formula	case	method	remark	size of its energy difference between the two domains [eV]
Y-for-Hf substitution at the (010)-plane 180° ferroelectric domain wall in o-phase (Pca2_1) Hf0.5Zr0.5O2	cation-ordered (planes alternating along c), tetragonal pattern and polar-layer alignment preserved, q = -1 defect at (0, 0, 0) referred to the nonpolar parent cell, 53 Å² of boundary per defect	r²SCAN on r²SCAN+rVV10 geometries	not checked against measurements; uncorrected for its images' field, which can attract the wall	0.000